Relaxed structures from a DFT study of N on O's site near the interface of amorphous Al2O3 on amorphous InGaZnO4

They can include metastable forms and reference structures, such as a clean host or a free molecule. Learned potentials proposed many of the starting structures, and made any amorphous part.

A periodic cell (Al104Ga40In40NO315Zn40, charge +5), relaxed in HSE06:
540
Lattice="11 11 0 -11 11 0 0 0 25.6374" pbc="T T T"
O -3.342 9.48 0.13
Ga -2.646 3.866 0.169
O 0.323 9.951 0.199
O 0.349 21.049 0.235
Ga -2.435 15.053 0.288
O 7.761 10.37 0.424
Al 6.038 10.62 0.37
In 2.63 15.032 0.443
O 6.09 7.751 0.46
O -5.255 7.294 0.597
In 2.399 4.063 0.671
Zn -7.493 11.587 0.718
Zn 3.405 11.614 0.704
Zn -4.059 11.137 0.752
O 3.963 5.466 0.899
In 3.61 7.613 0.906
In -1.605 20.132 0.938
In -7.344 7.632 1.013
O 1.489 7.705 0.968
In -1.535 9.125 1.01
O -1.975 5.341 1.061
Ga -5.285 5.445 1.106
In -0.052 6.234 1.102
O -5.316 14.011 1.063
O 1.501 18.831 1.113
O -1.792 16.489 1.248
O 3.869 16.502 1.214
In 0.134 17.242 1.157
O 5.845 14.31 1.302
Ga -5.326 15.882 1.251
Zn 8.309 11.951 1.441
O 3.319 9.795 1.526
O -1.943 13.801 1.52
Zn 0.001 13.97 1.472
O -1.951 2.717 1.553
O -7.615 9.861 1.591
O 0.354 12.036 1.631
O -7.966 13.324 1.639
O 3.101 13.294 1.628
Zn -0.055 2.959 1.73
O 0.379 1.056 1.772
Zn 1.458 9.64 1.801
Zn -9.486 9.716 1.859
O 5.474 11.156 1.974
O 1.022 15.474 2.126
O 0.905 4.557 2.201
O -2.17 10.595 2.439
O -5.161 11.239 2.367
O -1.282 7.559 2.48
Ga 5.717 12.94 2.461
O -1.225 18.702 2.502
Ga -5.134 13.051 2.595
O 9.069 10.502 2.671
O -4.57 5.644 2.858
Zn -2.525 5.829 2.932
O 4.402 7.675 2.898
O -4.685 16.473 2.864
O -6.622 7.743 3.034
Ga -0.594 11.339 3.033
Zn -2.305 16.946 3.092
Ga 10.598 11.324 3.273
O 7.348 12.565 3.251
In 4.301 9.857 3.418
Ga 2.863 13.022 3.427
Zn -2.097 13.893 3.444
O 0.426 9.747 3.453
In -6.648 9.884 3.477
Ga -8.108 13.07 3.466
Zn -2.257 2.832 3.626
O 1.167 17.724 3.597
O 0.611 20.772 3.578
O 1.111 6.762 3.67
O -3.751 13.036 3.769
Ga -0.231 8.003 3.95
O 4.689 13.498 3.884
O -6.341 13.681 3.872
Ga 1.461 15.872 3.896
Ga -0.109 19.023 3.93
Ga 1.314 4.915 4.028
O 2.896 11.311 4.01
Zn 5.129 15.582 3.957
Zn 2.969 7.117 4.148
O -8.019 11.377 4.102
O -1.714 4.522 4.224
In 6.103 7.344 4.248
O 6.175 9.404 4.198
In -3.549 10.908 4.166
Zn -5.982 15.7 4.159
Zn 2.986 18.096 4.216
O 1.639 3.031 4.348
In -4.933 7.341 4.295
O -1.576 15.498 4.318
In 7.669 10.799 4.389
O -0.85 12.476 4.444
O 1.703 14.017 4.368
O -0.911 1.545 4.506
O -4.904 9.388 4.455
O 3.337 16.147 4.49
O 3.198 5.193 4.565
O -3.007 17.842 4.892
O -3.036 6.918 4.981
O 3.081 8.822 5.032
Zn 1.663 10.156 5.004
O -7.896 8.791 5.135
Zn -9.208 10.176 5.115
O 6.404 14.959 5.314
O -2.183 10.095 5.523
Ga 5.62 13.322 5.6
Ga -5.316 13.381 5.556
Zn 0.09 14.057 5.613
O -4.784 15.161 5.588
Zn 0.091 2.849 5.676
O -0.343 8.131 5.739
O -0.277 19.078 5.71
O 0.936 15.954 5.794
O 0.809 4.907 5.893
In -2.748 5.031 5.946
O 8.946 10.147 5.85
O -4.418 11.873 5.934
O 6.652 11.88 5.92
O 5.103 6.832 6.037
In -2.69 15.951 5.979
O -5.839 6.783 6.146
In 2.794 15.049 6.333
In 2.736 4.037 6.403
In -1.181 11.595 6.484
In -2.324 8.259 6.588
O -6.9 13.319 6.579
O 4.066 13.296 6.573
Zn 0.285 6.563 6.737
O 0.888 10.745 6.701
Zn 0.363 17.526 6.701
In -2.182 19.213 6.705
O -10.001 10.706 6.801
In 3.919 8.294 6.897
In -7.005 8.276 6.951
O -1.297 13.652 6.995
O -1.294 2.559 7.147
In 9.953 11.446 7.118
Zn 2.65 11.947 7.138
O 1.45 2.535 7.186
Zn -8.259 11.927 7.154
O 1.451 13.592 7.165
O -6.793 10.379 7.33
O 4.203 10.388 7.259
O -1.536 17.248 7.338
O -1.609 6.328 7.365
Zn -5.337 16.396 7.374
Zn -5.358 5.488 7.555
O 1.761 7.711 7.578
O 1.869 18.611 7.594
In -4.608 10.832 7.694
In 6.434 10.824 7.72
O -3.608 4.503 7.767
O -3.935 8.818 7.829
O 7.062 8.784 7.757
O -3.541 15.452 7.81
Ga 0.837 9.317 7.913
O 4.005 15.496 7.948
Ga 0.951 20.199 7.906
O 3.995 4.501 7.982
O -2.537 11.44 8.144
O -0.786 19.906 8.446
O 8.374 11.414 8.494
In -2.906 13.563 8.517
O 6.029 12.925 8.589
In 8.019 13.621 8.554
Ga -6.589 13.717 8.556
Ga 4.355 13.747 8.565
O -0.837 9.076 8.674
O -4.921 12.898 8.657
In 0.196 3.07 8.808
In 0.263 14.044 8.817
Zn -2.48 5.602 9.017
O 4.214 8.316 8.993
Zn -2.392 16.509 9.015
O -6.744 8.311 9.053
Ga 3.895 10.218 9.14
O -7.676 12.167 9.112
O 3.309 12.182 9.078
O 5.913 6.119 9.243
Ga -7.089 10.203 9.22
O -0.102 1.003 9.302
O 2.001 9.777 9.329
O -5.047 6.111 9.422
O -8.986 9.724 9.376
O -0.029 12.107 9.527
O -1.588 3.887 9.644
Zn 2.264 7.588 9.555
In 6.317 8.143 9.616
O -1.536 14.794 9.644
Zn 2.302 18.528 9.582
In -4.673 8.18 9.707
O -5.291 10.41 9.839
O 5.672 10.414 9.79
O 1.605 3.91 10.021
In -1.627 10.941 9.997
Zn -9.387 11.505 10.03
O 1.674 14.935 10.023
Zn 1.671 11.509 10.132
Ga -0.997 18.949 10.056
Ga -0.984 7.957 10.21
O -2.653 18.07 10.179
Ga 4.686 5.295 10.307
O -2.663 7.133 10.263
O 0.499 6.944 10.416
O -6.529 14.44 10.358
O 4.499 14.442 10.392
O 0.486 17.941 10.379
In 9.345 11.26 10.503
Zn 6.014 12.32 10.528
Ga 4.729 16.296 10.521
Zn -4.869 12.274 10.6
O -2.916 12.521 10.588
O 3.206 6.402 10.745
O 7.923 12.79 10.677
O 3.239 17.439 10.83
Ga 2.82 3.007 11.152
Ga 2.835 14.045 11.221
O -1.259 20.377 11.248
O -1.228 9.423 11.368
In 1.166 5.346 11.642
O -8.917 12.4 11.633
In 1.164 16.337 11.615
In -1.897 3.117 11.725
O 2.153 12.427 11.702
In -1.777 13.853 11.71
O 3.38 9.32 11.833
Ga 4.225 7.521 11.932
O 5.897 8.471 11.91
O -7.609 9.399 11.922
Zn -3.448 17.25 11.919
O 5.436 5.912 11.98
Zn -3.485 6.425 12.039
O -5.102 8.499 12.009
Ga -6.781 7.551 12.053
O -5.581 5.958 12.161
O -0.092 3.728 12.316
O 5.221 12.201 12.253
O -5.787 12.309 12.287
O -0.001 14.614 12.28
Zn 4.987 10.313 12.382
O -2.862 15.51 12.411
O -0.921 1.045 12.458
O 2.754 4.184 12.531
O -2.946 4.68 12.495
Zn -6.029 10.399 12.471
O 2.823 15.277 12.549
O -0.937 12.086 12.827
Ga 0.875 1.232 12.982
Ga 0.901 12.265 13.029
Ga -1.226 19.878 13.031
Ga -1.203 9.025 13.199
O -2.719 18.723 13.173
Zn 4.227 4.999 13.331
O -2.707 7.85 13.296
Ga 2.275 9.06 13.301
Ga -8.757 9.117 13.361
O 0.506 19.253 13.425
O 3.281 7.287 13.481
O 0.526 8.271 13.457
Zn 4.319 15.889 13.521
O 0.516 16.591 13.626
O 3.219 18.383 13.561
O 0.617 5.613 13.712
Ga 6.666 8.397 13.727
Ga 5.95 13.014 13.684
O 7.812 13.216 13.748
Ga -4.337 8.487 13.834
O 1.542 10.729 13.832
Ga -5.15 13.141 13.766
O -3.312 13.215 13.846
O -9.592 10.733 13.925
Al 0.026 4.01 14.113
Al -3.303 4.104 14.119
O 6.25 10.148 14.055
O -4.812 10.229 14.126
O 5.844 14.8 14.076
Al 0.098 14.948 14.081
O -5.164 15 14.111
Al -3.158 15.037 14.073
O 0.768 2.393 14.365
O 1.005 13.455 14.373
O 9.473 9.982 14.469
Al 0.584 17.948 14.643
Al 0.638 7 14.71
O -1.474 9.985 14.734
In 9.3 12.104 14.745
In -1.742 12.107 14.832
O -1.61 3.846 14.875
O -1.528 14.705 14.861
O -3.582 5.614 15.093
O 3.122 9.197 15.074
O -3.461 16.48 15.132
O 5.729 7.498 15.153
O -8.024 9.228 15.183
O 4.06 5.627 15.315
Al 3.665 7.46 15.298
O -5.296 7.648 15.281
Al -7.452 7.507 15.368
O 5.353 12.431 15.377
O -5.765 12.493 15.42
O 4.083 16.716 15.407
Al 1.954 10.439 15.54
Al -5.219 16.319 15.516
O -0.87 18.233 15.576
O -0.788 7.254 15.691
Al -9.233 10.4 15.684
Al 6.203 10.896 15.652
Al -4.877 10.982 15.715
O 1.987 6.776 15.786
O 1.895 17.747 15.758
O 2.995 3.336 15.859
Al -5.213 5.748 15.887
O 3.069 14.409 15.875
Al -1.27 19.976 15.906
O 0.651 15.244 16.042
Al 1.328 2.469 16.108
O 0.634 4.228 16.072
Al 2.416 5.017 16.075
Al -2.371 6.525 16.063
Al 1.426 13.498 16.107
Al 2.383 16.037 16.128
Al -1.132 8.988 16.213
O 7.852 11.304 16.19
Al -2.397 17.488 16.163
O 8.13 8.263 16.32
O 0.576 9.629 16.345
O -3.25 11.399 16.264
O 2.257 11.948 16.313
O -2.828 8.27 16.378
O -8.864 11.93 16.368
Al 4.629 13.779 16.377
O -0.565 1.854 16.514
Al -6.507 13.72 16.522
O 0.293 20.643 16.477
O -0.454 12.886 16.574
Al -1.219 3.587 16.683
Al -1.145 14.61 16.702
Al 6.433 8.097 16.844
O 5.545 9.709 16.765
O -5.308 15.046 16.826
O 5.729 15.137 16.809
Al -4.498 8.258 16.939
O -5.522 9.793 16.852
O -2.076 5.174 17.211
O 8.047 13.838 17.233
O 4.039 7.632 17.295
O -7.15 7.659 17.302
O -2.898 13.898 17.3
O -1.974 16.17 17.297
O -4.37 6.417 17.406
O -4.212 17.336 17.421
Al -3.724 4.363 17.625
Al -3.744 15.422 17.623
Al 7.941 12.175 17.716
O 2.523 5.184 17.85
Al -6.903 9.306 17.826
O -8.414 10.084 17.802
O 2.834 10.168 17.821
Al -3.132 12.24 17.807
Al 4.254 9.267 17.863
O 4.318 12.941 17.89
O 2.31 16.238 17.904
Al 1.088 9.572 18.036
O -6.831 12.869 18.02
O 1.476 2.552 18.085
Al 2.68 12.045 18.116
O 1.567 13.555 18.065
Al -8.497 11.975 18.203
Al 0.84 20.525 18.201
Al 2.774 6.85 18.306
O -0.816 9.084 18.395
Al 2.657 17.875 18.368
O -0.717 3.52 18.516
O 1.417 7.939 18.564
O 6.744 8.527 18.64
O 6.504 11.57 18.59
Al -0.102 12.762 18.564
O -0.605 14.571 18.578
Al -0.182 1.803 18.7
Al 1.173 4.282 18.658
O -4.256 8.517 18.71
O -4.536 11.664 18.732
O -1.69 11.831 18.749
O 1.218 18.833 18.68
O 0.87 11.169 18.799
Al 1.183 15.212 18.832
O 0.154 5.729 18.932
O -10.228 11.211 18.881
O 9.226 11.812 18.871
O -0.845 20.084 18.877
Al -3.763 6.809 19.132
Al -3.768 17.875 19.137
Al -1.536 5.063 19.21
Al -0.271 7.436 19.235
O -3.49 4.762 19.338
O -2.025 6.864 19.318
Al 5.128 12.571 19.421
O -3.645 15.648 19.405
Al -1.598 15.943 19.404
O -2.05 17.737 19.393
Al -6.027 12.418 19.548
Al -0.39 18.436 19.537
O -6.486 9.308 19.602
Al 6.418 10.07 19.594
Al -1.508 10.278 19.56
O 4.682 9.328 19.717
O 0.173 16.627 19.689
Al -4.638 9.945 19.775
Al 9.357 10.313 19.814
O 3.55 6.742 19.92
O 3.403 11.931 19.876
O 3.533 17.683 19.894
O -7.744 11.755 19.979
O 2.007 4.211 20.321
O -5.007 6.384 20.333
O -2.991 10.149 20.45
O 0.486 12.888 20.409
O 6.034 13.84 20.364
O 2.142 15.045 20.353
O 0.469 1.968 20.483
O 6.108 6.56 20.485
O 7.847 9.874 20.601
Al -6.131 7.732 20.668
Al 0.977 11.162 20.656
O -9.143 9.685 20.824
O 2.146 9.764 20.834
Al -10.105 11.239 20.751
O -5.337 13.778 20.773
Al 6.209 15.651 20.765
Al -4.84 15.753 20.812
O -1.213 4.745 20.945
Al 4.843 7.783 20.855
Al 3.798 10.515 20.867
O -5.433 11.235 20.895
O 5.649 11.367 20.851
Al 2.968 5.514 21.043
O 0.122 7.517 20.965
Al -7.399 10.24 20.981
O -0.532 10.303 20.994
Al 3.034 16.421 21.014
O 10.275 10.611 21.229
O -1.545 15.617 21.164
O -0.167 18.604 21.319
O -4.777 8.725 21.395
Al 1.395 3.02 21.48
Al 1.409 13.881 21.472
Al 6.707 12.733 21.649
O 4.469 4.779 21.68
Al 1.699 8.139 21.746
Al -4.384 12.426 21.736
O 4.459 15.552 21.662
Al 0.064 16.615 21.668
Al 0.064 5.811 21.758
Al 1.601 19.144 21.752
O -7.396 8.354 21.893
O 1.832 17.329 21.927
Al -3.337 9.453 22.036
O 1.803 6.271 22.093
O 3.573 8.114 22.069
O 5.909 8.78 22.187
O 8.288 13.447 22.169
O -3.818 4.864 22.322
Al 7.498 9.599 22.332
O -2.834 13.166 22.303
Al -2.107 4.252 22.39
Al -6.503 14.129 22.441
O 0.998 11.426 22.475
O 2.775 13.328 22.502
O -8.149 13.47 22.463
Al -2.366 14.911 22.501
O 0.57 14.971 22.511
O -4.004 15.687 22.471
O 0.536 3.985 22.625
O -9.964 11.489 22.564
O -7.226 10.799 22.747
Al -0.365 10.159 22.782
O 3.899 10.766 22.778
O -1.868 8.976 22.882
Al 4.181 14.308 22.876
O -3.829 10.935 22.992
O 7.202 11.289 22.993
O 5.526 13.149 22.96
Al -0.443 21.431 22.959
O -1.148 5.932 23.092
O 9.034 9.11 23.091
O -5.49 12.755 23.109
O 0.83 8.848 23.227
Al 2.454 11.762 23.271
Al -8.478 11.889 23.285
O -0.697 16.993 23.266
Al -0.857 18.713 23.328
O 0.657 19.866 23.304
O -5.991 6.559 23.503
Al -6.836 8.047 23.545
Al 4.335 8.875 23.472
Al -5.667 10.897 23.635
Al 5.454 11.402 23.587
Al -4.477 5.814 23.673
Al -1.683 7.435 23.758
Al -2.582 12.117 23.769
Al 8.582 12.704 23.777
Al -4.928 16.085 23.913
O -1.643 3.619 24.142
O -3.401 7.169 24.131
O -5.572 9.183 24.141
O -1.025 11.376 24.096
O 9.992 11.67 24.22
O -6.089 14.786 24.154
O -1.751 14.821 24.185
Al 0.057 15.233 24.169
Al 0.126 4.011 24.291
O 5.595 6.821 24.279
O 5.449 9.787 24.563
O 4.166 14.562 24.614
O -8.143 8.209 24.689
O 3.048 8.405 24.676
Al 1.156 8.5 24.947
O 2.112 11.602 24.93
O -8.827 11.736 24.959
Al -5.222 13.325 24.966
O -4.364 4.712 25.123
N 6.531 7.356 25.055
Al -4.401 8.273 25.102
O -3.526 12.727 25.109
O 7.49 13.227 25.087
Al 1.115 19.539 25.081
O 1.039 5.22 25.193
O -0.697 7.712 25.2
O 0.448 13.679 25.168
Al 5.757 13.871 25.194
O 1.121 16.207 25.199
O -0.65 18.797 25.201
O -5.88 11.674 25.267
O 5.202 12.086 25.252
O 0.577 2.714 25.42
Al 0.377 11.837 25.399
Al 0.479 0.881 25.532
O -4.08 15.882 25.454
